HSE06 on r2SCAN geometries predicts that an H atom (neighbours Ga at 1.63 Å (which has 4 O), Ga at 1.74 Å (4 O); nearest O at 2.28 and 2.47 Å) at an O vacancy holding one H (charge +1; as H on metal; the missing O was bonded to 3 Ga; nearest metals Ga at 1.7 Å, Ga at 1.9 Å, Ga at 2.2 Å, In at 3.2 Å and Ga at 3.7 Å) in amorphous oxide of In and Ga in the atomic ratio 1:2 (remark: such values missed their lab check, which had only other elements; a learned potential made the glass; includes a lasting rearrangement of the glass) has a ²H C_Q of 0.064 MHz and an electric-field-gradient (EFG) asymmetry η of 0.68. LAK on r2SCAN geometries gives an O atom (bonded to 3 In and 1 Zn; 2.70 Å from the defect) at an O vacancy holding one H (charge -1; as H on metal; the missing O was bonded to 2 Ga and 1 Zn; nearest metals Ga at 1.5 Å, Ga at 1.5 Å, Zn at 2.0 Å, Zn at 3.8 Å and In at 3.8 Å) in a-InGaZnO4 (remark: such values missed their lab check; a learned potential made the glass; metals trap two of the electrons, and in HSE06 such forms are almost never as stable as charge +1) a ¹⁷O quadrupolar coupling constant C_Q of -2.21 MHz. ωB97M-V//ωB97X-D3(BJ) gives the protolytic cleavage of a ligand from PtF6 by CH3CH(CH3)OH yielding Pt(CH3CH(CH3)O)F5 and HF in the gas phase (remark: this method missed its lab check on activation energies; DFT didn't confirm the whole path; strong spin-orbit coupling is left out) an enthalpy of the activated complex at 298 K relative to the separated-reactant asymptote (triplet route, elementary step 2 of 2) of -61.6 kJ/mol. r2SCAN with HSE06 band edges predicts that a selenium-on-oxygen substitution in rhombohedral BTO (space group R3m) (growth conditions chosen to minimise the dopant's formation energy, chemical potentials of -0.09 eV (Se) and -2.23 eV (O) referenced to the elements) (remark: not checked against measurements) has a formation energy E_f of the defect with charge +4 for a Fermi level at the top of the valence band of -2.14 eV, a formation energy E_f of the defect with charge +3 for a Fermi level at the top of the valence band of -0.55 eV, a formation energy E_f of the defect with charge +2 for a Fermi level at the top of the valence band of 0.43 eV, a formation energy E_f of the defect with charge +1 for a Fermi level at the top of the valence band of 2.15 eV, a formation energy E_f of the defect with charge 0 for a Fermi level at the top of the valence band of 3.58 eV and a formation energy with the Fermi level at midgap of 3.58 eV. r2SCAN predicts that an O atom (bonded to 1 Ga and 3 Zn; 2.36 Å from the defect) at an O vacancy holding one H (charge -1; as H on metal; the missing O was bonded to 1 Ga and 2 Zn; nearest metals Zn at 1.5 Å, Ga at 1.6 Å, Zn at 1.9 Å, Ga at 3.2 Å and Zn at 3.2 Å) in amorphous Ga-Zn oxide (Ga:Zn = 1:2) (remark: such values missed their lab check; a learned potential made the glass; metals trap two of the electrons, and in HSE06 such forms are almost never as stable as charge +1) has a ¹⁷O quadrupolar coupling constant C_Q of -3.58 MHz and an electric-field-gradient (EFG) asymmetry η of 0.77. r2SCAN+rVV10 gives Al,H-codoped polar orthorhombic ZrO2 (Pca2₁) with Al on 6.25% of cation sites and H on 3.12% of anion sites (fully relaxed, one Zr30Al2O62H2 SQS, uniform shift-across (SA) switching path through Pbcm, O passing through the cation planes) (remark: this method missed its lab check; real films switch at far lower fields) a homogeneous-switching coercive field from the path's steepest slope, forward of 13.8 MV/cm and an intrinsic switching field from the maximum slope of the energy path, backward of 14.0 MV/cm. RPBE ΔSCF on r2SCAN+rVV10 geometries gives a Mo atom (in Cl2Mo; bonded to 2 Cl, and to 4 Co of the surface) of the adsorbed product of the step MoCl3* → MoCl2* + Cl* (earlier: MoCl5 dissociates at its bond to Cl, then the fragment gives Cl to the face) on clean Co(0001) surface (at a coverage of 1.19/nm²) (remark: not checked against measurements; the product may have lower forms; about the mean of a spin-split line; less sure for a transition metal in a compound) a vacuum-referenced Mo 3d5/2 binding-energy shift from Mo bonded to 6 C in gas-phase molybdenum hexacarbonyl (using the adsorbate-free surface's work function) of -1.91 eV. ωB97M-V//r2SCAN+rVV10 gives the reaction Hf* + 4 F* + 3 Zn(C2H5)2(g) → Hf vacancy + HfF(C2H5)3(g) + 3 ZnF(C2H5)(g) at a top Hf atom (originally bonded to 6 F; already out on the surface, 6.3 Å from its lattice site) on F-terminated m-HfO2(-111) (18.3 F nm⁻²) (on a reconstructed surface, cell area 1.31 nm²) (remark: r2SCAN+rVV10 missed its lab check on which materials etch; the surface has many rebuilt forms, and lower ones may exist; the surface is metastable, as it has a lower form) a ΔE_rxn per atom removed (overall reaction) of 6.12 eV. r2SCAN predicts that an O atom (bonded to 1 In and 2 Ga; 3.98 Å from the defect) at interstitial H (charge +1; as a hydroxyl; nearest metals In at 2.4 Å, Ga at 2.4 Å, Ga at 2.5 Å, In at 2.6 Å and In at 3.8 Å) in amorphous oxide of In and Ga in the atomic ratio 1:1 (remark: such values missed their lab check; a learned potential made the glass) has a ¹⁷O quadrupolar coupling constant C_Q of 5.20 MHz and an electric-field-gradient (EFG) asymmetry η of 0.61. r2SCAN + a Boltzmann size-effect model predicts that orthorhombic CaNiIn4 (space group Cmcm) (J ⟂ [100] within the (010) surface plane, single crystal, Fuchs-Sondheimer-type diffuse surfaces with p = 0) (remark: not checked against measurements; its bulk resistivity comes from a calculation that missed its lab check) has an electrical resistivity as a 5 nm thin film at 295 K of 28.1 μΩ·cm, an electrical resistivity as a 10 nm thin film at 295 K of 21.6 μΩ·cm and an electrical resistivity as a 20 nm thin film at 295 K of 18.1 μΩ·cm. rev-vdW-DF2 gives S* on Al-terminated Al3Ti(110) (S areal density 1.4 nm⁻², minimum-energy site) a lowest of the three vibrational frequencies of S (host atoms fixed) of 146 1/cm, a middle of three vibrational eigenfrequencies with only the S atom free to move of 262 1/cm and a S vibrational frequency (highest of three modes, frozen lattice) of 309 1/cm. HSE06 on r2SCAN+rVV10 geometries predicts that HfO2 (polar orthorhombic, No. 29) doped with Sc and V on 3.12% and 3.12% of the cation sites respectively (unstressed, disorder represented by a single Hf30ScVO64 quasirandom cell) (remark: not checked against measurements) has a theoretical band gap (counting any defect levels) of 3.02 eV.